## the aqueous cleavage of the Si-Cl bond of SiCl2(OH)-Cl by OH⁻, 3 further explicit waters, etchant at 1 mol/L, associative path
ωB97M-V/C-PCM//B3LYP-D4 results
remark: this method missed its lab check
overall free-energy barrier ΔG‡ (25 °C, largest climb from the reactants or any earlier minimum): 56.8 kJ mol⁻¹
base-10 logarithm of the per-bond Eyring rate in s⁻¹ at 25 °C and an etchant concentration of 1 mol L⁻¹: 2.8

## CH3C(CH2)CH2 adsorbed on Ru(0001)
optB88-vdW//rev-vdW-DF2 results
remark: the same calculation in rev-vdW-DF2 missed its lab check
formation energy w.r.t. CH4(g) + H2(g): 2.13 eV

## amorphous 3:1:1 indium-gallium-zinc oxide, Zn atom (bonded to 4 O at 1.99 to 2.08 Å), quenched structure 4, no defects
r²SCAN results
remark: such values missed their lab check; a learned potential made the glass
⁶⁷Zn quadrupole coupling C_Q (eQV_zz/h): 10.7 MHz
quadrupole asymmetry parameter η: 0.50

## PtSi (space group Pnma), C on Si's site
r2SCAN + defect scattering theory results
remark: not checked against measurements; the crystal distorts easily, so it may depend on the cell
isotropic average of the dilute-limit defect resistivity per at.%: 20.9 μΩ cm per at.%

## free-standing TiO2(001) thin film (rutile, P42/mnm, 5 cation layers), nothing adsorbed on either face
one-shot HSE06 on r2SCAN+rVV10 orbitals and geometries results
remark: not checked against measurements; one-shot gaps come out too wide in this compound; the k-mesh can miss a band edge
EA (bulk band edge, mean of both faces): 2.53 eV

## aqueous half-reaction [Fe(NH2OH)(H2O)5]³⁺ + e⁻ ⇌ [Fe(NH2OH)(H2O)5]²⁺, ligand, in any protonation state: hydroxylamine
ωB97M-V/C-PCM//B3LYP-D4 with no outer waters and a literature proton hydration energy results
remark: the same calculation in ωB97M-V/SMD missed its lab check
E°_red (vs. SHE): 2.00 V

## splitting of a free HfCl4(CO) molecule into neutral HfCl3(CO) and Cl fragments
PBE0-D3(BJ)//ωB97X-D3(BJ) results
remark: not checked against measurements
bond dissociation energy (BDE) at 0 K: 4.47 eV

## H3O⁺-mediated hydrolysis of the Si–O bond of the SiO_xN_y model cluster Si(NH2)2(OH)-OSiH3 in water, plus 3 explicit H2O, etchant conc. 1 M, proceeding associatively
ωB97M-V/SMD//B3LYP-D4 results
remark: this method missed its lab check
ΔGRC relative to isolated reactants (T = 25 °C): -12.9 kJ mol⁻¹
Gibbs free energy of the first transition state (Si-O bond formation) relative to the separated reactants at 25 °C: 4.8 kJ mol⁻¹
ΔG of the first intermediate (adduct) vs. separated reactants at 25 °C: -12.8 kJ mol⁻¹
Gibbs free energy of the second intermediate (adduct) relative to the separated reactants at 25 °C: 2.0 kJ mol⁻¹
Gibbs free energy of TS3 (2 H transfers) relative to the separated reactants at 25 °C: 2.8 kJ mol⁻¹
Int3 adduct free energy vs. free reactants (25 °C): -69.1 kJ mol⁻¹